First-principles data

Formula; Symmetry; System; Functional; Remark; Result
AlN (aluminum nitride); -; magnesium–vacancy defect pair (Mg_Al–v_Al), charge -1, spin 3/2, about Cs symmetry, nucleus: Mg with 4 N at 2.00 to 2.03 Å, part of the defect, 2.02 Å from the atom with the most spin; PBEsol on HSE06 geometries; the sign means little, as η is near 1; quadrupole coupling eQVzz/h of ²⁵Mg -4.15 MHz
MgO; Fm-3m; Hg on Mg's site, charge +1, spin 1/2, about D4h symmetry, nucleus: Mg with 6 O at 2.05 to 2.10 Å, 4.26 Å from the atom with the most spin, mean of 4 alike; r²SCAN on HSE06 geometries; -; "quadrupole coupling eQVzz/h of ²⁵Mg 0.67 MHz; net spin on the atom (in its Voronoi cell) 0.007 electrons"
alpha-Al2O3; R-3c; magnesium–yttrium defect pair (Mg_Al–Y_Al), charge +2, spin 3/2, about C1 symmetry, nucleus: Mg with 5 O at 1.89 to 2.41 Å, part of the defect, 2.52 Å from the atom with the most spin; HSE06; -; "quadrupole coupling eQVzz/h of ²⁵Mg 16.5 MHz; field-gradient asymmetry η 0.36; net spin on the atom (in its Voronoi cell) -0.001 electrons; net s spin on the atom (in its PAW sphere) -0.002 electrons; net p spin on the atom (in its PAW sphere) -0.002 electrons"
quartz (SiO2); P3221; magnesium–sodium defect pair (Mg_Si–Na_i), charge 0, spin 1/2, about C1 symmetry, nucleus: Mg with 4 O at 1.82 to 1.97 Å, part of the defect, 1.97 Å from the atom with the most spin; PBEsol on HSE06 geometries; the sign means little, as η is near 1; quadrupole coupling eQVzz/h of ²⁵Mg -18.2 MHz